First-principles data

Task: estimate the HSE06 at r2SCAN's lattice result for a N-on-O antisite defect (NO) in sinoite (Si2N2O) (Cs-symmetric defect, net charge -1).
Answer: mean separation of the defect's nitrogen atom from 2 neighbouring silicon atoms 1.615 Å